Calculated properties

| Compound | Space group | Method | Result |
|---|---|---|---|
| YSc2Rh3 | P4/mmm | r2SCAN | interband ε_2 at 0.5 eV 87; interband ε_2 at 0.75 eV 49; interband ε_2 at 1 eV 36; interband ε_2 at 1.25 eV 22; interband ε_2 at 1.5 eV 15; interband ε_2 at 2 eV 11 |
| SrPdPtSi2 | I-4m2 | r2SCAN | interband ε_2 at 3 eV 6.5; interband ε_2 at 5 eV 6.0 |
| MgPdGa4 | Cmcm | r2SCAN | interband ε_2 at 0.5 eV 97; interband ε_2 at 0.75 eV 80; interband ε_2 at 1 eV 61; interband ε_2 at 1.25 eV 48; interband ε_2 at 1.5 eV 39; interband ε_2 at 2 eV 36 |
| Sr3NiC4 | C2/m | r2SCAN | interband ε_2 at 3 eV 4.5; interband ε_2 at 5 eV 3.4 |
| ZrRh₂ | P6₃/mmc | r2SCAN | interband ε_2 at 3 eV 20; interband ε_2 at 5 eV 13 |
| NiSbP | P2₁/c | r2SCAN | interband ε_2 at 0.5 eV 32; interband ε_2 at 0.75 eV 21; interband ε_2 at 1 eV 20; interband ε_2 at 1.25 eV 25; interband ε_2 at 1.5 eV 27; interband ε_2 at 2 eV 34 |
| BiTiS2 | P2/c | r2SCAN | interband ε_2 at 3 eV 7.2; interband ε_2 at 5 eV 7.1 |
| Y₂Ag₅Al₅ | Pmmm | r2SCAN | interband ε_2 at 3 eV 17; interband ε_2 at 5 eV 6.3 |
| Zr₃Te₄ | C2/m | r2SCAN+rVV10 | interband ε_2 at 3 eV 11; interband ε_2 at 5 eV 10 |
| La₂PdPtAl₂ | Pmc2₁ | r2SCAN | interband ε_2 at 0.5 eV 59; interband ε_2 at 0.75 eV 49; interband ε_2 at 1 eV 45; interband ε_2 at 1.25 eV 39; interband ε_2 at 1.5 eV 29; interband ε_2 at 2 eV 17 |
| AgZn₃ | Imm2 | r2SCAN | interband ε_2 at 3 eV 13; interband ε_2 at 5 eV 2.5 |
| Au₄In₃ | I4/mmm | r2SCAN | interband ε_2 at 3 eV 9.4; interband ε_2 at 5 eV 3.7 |
| Na8BaSr3 | P3m1 | r2SCAN | interband ε_2 at 0.5 eV 72; interband ε_2 at 0.75 eV 28; interband ε_2 at 1 eV 14; interband ε_2 at 1.25 eV 7.9; interband ε_2 at 1.5 eV 5.0; interband ε_2 at 2 eV 2.3 |
| SrRuZnP | P4/nmm | r2SCAN | interband ε_2 at 0.5 eV 26; interband ε_2 at 0.75 eV 16; interband ε_2 at 1 eV 20; interband ε_2 at 1.25 eV 24; interband ε_2 at 1.5 eV 20; interband ε_2 at 2 eV 13 |
| TaSe₂S | Cmcm | r2SCAN+rVV10 | interband ε_2 at 3 eV 9.5; interband ε_2 at 5 eV 10 |
| Ca₂PdAg₃ | Cm | r2SCAN | interband ε_2 at 3 eV 6.1; interband ε_2 at 5 eV 3.5 |
| Mg7Bi3N2 | Cmmm | r2SCAN+rVV10 | interband ε_2 at 0.5 eV 9.4; interband ε_2 at 0.75 eV 7.2; interband ε_2 at 1 eV 5.7; interband ε_2 at 1.25 eV 3.8; interband ε_2 at 1.5 eV 3.8; interband ε_2 at 2 eV 5.1 |
| La₂Pt₆Ge | C2/m | r2SCAN | interband ε_2 at 0.5 eV 41; interband ε_2 at 0.75 eV 31; interband ε_2 at 1 eV 31; interband ε_2 at 1.25 eV 33; interband ε_2 at 1.5 eV 31; interband ε_2 at 2 eV 23 |
| Y₃Pt₂Zn | P4/mmm | r2SCAN | interband ε_2 at 0.5 eV 52; interband ε_2 at 0.75 eV 58; interband ε_2 at 1 eV 33; interband ε_2 at 1.25 eV 21; interband ε_2 at 1.5 eV 14; interband ε_2 at 2 eV 11 |
| LaNi₂Al₃ | Cmcm | r2SCAN | interband ε_2 at 3 eV 12; interband ε_2 at 5 eV 9.8 |
| MgGaSn₂ | P4/mmm | r2SCAN | interband ε_2 at 0.5 eV 145; interband ε_2 at 0.75 eV 89; interband ε_2 at 1 eV 71; interband ε_2 at 1.25 eV 50; interband ε_2 at 1.5 eV 29; interband ε_2 at 2 eV 17 |
| Ti₂CoIr₂AuAl₂ | P4̄m2 | r2SCAN | interband ε_2 at 3 eV 21; interband ε_2 at 5 eV 12 |
| BaAlGeF | P4/nmm | r2SCAN | interband ε_2 at 3 eV 14; interband ε_2 at 5 eV 6.7 |
| Hf₂TaAu | P4/mmm | r2SCAN | interband ε_2 at 0.5 eV 60; interband ε_2 at 0.75 eV 38; interband ε_2 at 1 eV 38; interband ε_2 at 1.25 eV 36; interband ε_2 at 1.5 eV 28; interband ε_2 at 2 eV 17 |
| SrZnGaAl₂ | I4mm | r2SCAN | interband ε_2 at 3 eV 20; interband ε_2 at 5 eV 5.0 |
| HfAu₃ | Pmmn | r2SCAN | interband ε_2 at 0.5 eV 40; interband ε_2 at 0.75 eV 34; interband ε_2 at 1 eV 22; interband ε_2 at 1.25 eV 24; interband ε_2 at 1.5 eV 21; interband ε_2 at 2 eV 15 |
| Pt₈Zn₂Ga | C2/m | r2SCAN | interband ε_2 at 0.5 eV 97; interband ε_2 at 0.75 eV 63; interband ε_2 at 1 eV 50; interband ε_2 at 1.25 eV 44; interband ε_2 at 1.5 eV 37; interband ε_2 at 2 eV 27 |
| BaPt₂SnBi | P2₁/m | r2SCAN+rVV10 | interband ε_2 at 3 eV 8.7; interband ε_2 at 5 eV 7.9 |
| Nb₂NiIr | P4/mmm | r2SCAN | interband ε_2 at 0.5 eV 62; interband ε_2 at 0.75 eV 41; interband ε_2 at 1 eV 34; interband ε_2 at 1.25 eV 33; interband ε_2 at 1.5 eV 35; interband ε_2 at 2 eV 36 |
| NiIn4 | Im-3m | r2SCAN | interband ε_2 at 0.5 eV 53; interband ε_2 at 0.75 eV 40; interband ε_2 at 1 eV 23; interband ε_2 at 1.25 eV 17; interband ε_2 at 1.5 eV 16; interband ε_2 at 2 eV 13 |
| SrMg₅Pd₂ | Immm | r2SCAN | interband ε_2 at 0.5 eV 112; interband ε_2 at 0.75 eV 51; interband ε_2 at 1 eV 31; interband ε_2 at 1.25 eV 21; interband ε_2 at 1.5 eV 13; interband ε_2 at 2 eV 6.6 |
| PdPt₆Zn₂ | C2/m | r2SCAN | interband ε_2 at 0.5 eV 109; interband ε_2 at 0.75 eV 63; interband ε_2 at 1 eV 43; interband ε_2 at 1.25 eV 32; interband ε_2 at 1.5 eV 26; interband ε_2 at 2 eV 18 |